DFT results

Y2GaS (Cmcm) was studied in HSE06, where its net magnetization equals 0.00 μB/atom.
Within r2SCAN, LaHTe (#187) is found to have a net magnetization of 0.00 μB/atom.
AgBiO2 (#11) was studied in vdW-DF3-opt2, where its net magnetization equals 0.00 μB/atom.
Within r2SCAN+U, Li2BiCo3O8 (#166) is found to have a net magnetization of 0.00 μB/atom.
Within r2SCAN, Ho5BeS4 (#87) (remark: 4f moments left out) is found to have a net magnetization of 0.00 μB/atom.
Zr4N5 (#12) was studied in r2SCAN, where its net magnetization equals 0.00 μB/atom.
2H-WS2 was studied in r2SCAN+rVV10, where its net magnetization equals 0.00 μB/atom.
Within LDA, IrBi3 (#62) is found to have a net magnetization of 0.00 μB/atom.
Within r2SCAN, PbAl2O(BO3)2 (#155) is found to have a net magnetization of 0.00 μB/atom.
Within r2SCAN, Ta5GeB2 (#140) is found to have a net magnetization of 0.00 μB/atom.
Within r2SCAN+rVV10, Co2Ge (#62) is found to have a net magnetization of 0.56 μB/atom.
CuHgAuSiS4 (I-4) was studied in r2SCAN, where its net magnetization equals 0.00 μB/atom.
Within r2SCAN, ScZr4N4 (I4/m) is found to have a net magnetization of 0.00 μB/atom.
GaAlAsP (#24) was studied in r2SCAN, where its net magnetization equals 0.00 μB/atom.
Within r2SCAN, Pd6Cd2H (#225) is found to have a net magnetization of 0.00 μB/atom.
Na2CdS2 (#156) was studied in r2SCAN+rVV10, where its net magnetization equals 0.00 μB/atom.
K2AgSb (#63) was studied in r2SCAN, where its net magnetization equals 0.00 μB/atom.
Ho2S3 (#62) was studied in HSE06+D3 (remark: 4f moments left out), where its net magnetization equals 0.00 μB/atom.
Within r2SCAN+U, GaAl3O6 (R3) is found to have a net magnetization of 0.00 μB/atom.
Within r2SCAN, GaGe3C3N (#6) is found to have a net magnetization of 0.00 μB/atom.
Within r2SCAN, beta-Mn-type Mo3Re2C is found to have a net magnetization of 0.00 μB/atom.
Within r2SCAN+U, MgGaVO4 (#91) is found to have a net magnetization of 0.00 μB/atom.
Within r2SCANh, Na3SbO4 (P2/c) is found to have a net magnetization of 0.00 μB/atom.
Within optB86b-vdW, zabuyelite (Li2CO3) (C2/c) is found to have a net magnetization of 0.00 μB/atom.